DFT results

compound, symmetry, case, theory, result
In8CuCoNi2, #89, at the lattice parameters of Ni2AgCuIn8, rVV10, mean density of states in a window of roughly ±0.4 eV centred on E_F 0.615 states/eV per atom
Cs2KVI6, Fm-3m, -, PBEsol+SOC, highest spin moment of any atom 1.961 Bohr magnetons; max. abs. orbital moment on a single atom 0.124 Bohr magnetons
HgCdMgS3, #21, -, r2SCAN, V/N 24.7 Å3/atom
ordered Cd0.75Zn0.25S, #166, at 12 gigapascals, PBEsol, E_onset (α = 10 μm⁻¹) 2.928 eV; reflectivity at 589 nm 30.84 %; refractive index at a wavelength of 589 nm 3.497; extinction coefficient at 589 nm 0.030; refractive index at a wavelength of 193 nm 1.514; extinction coefficient at 193 nm 2.359
InSbSe4, P-1, -, HSEsol, computed band gap E_g 0.00 eV
RuLiC2O6, #148, -, PET-OMat-S (machine-learned potential), Hill-averaged shear modulus G_H 48.60 GPa; E_Hill 120.8 GPa; elastic stiffness c11 209.6 GPa; elastic stiffness c12 46.24 GPa; elastic stiffness c13 29.69 GPa; elastic stiffness c33 110.7 GPa
fergusonite NbGdO4, -, +1% uniaxial strain parallel to [010], r2SCAN, direction-averaged hole mass m_h (harmonic mean) 1.659 m_0; highest spin moment of any atom 6.934 Bohr magnetons; strain energy per atom 0.701 meV atom⁻¹; uniaxial tensile stress (negative in compression) 1.757 GPa
Al7P2As3N2, R3m, -, AM05, computed band gap E_g 0.00 eV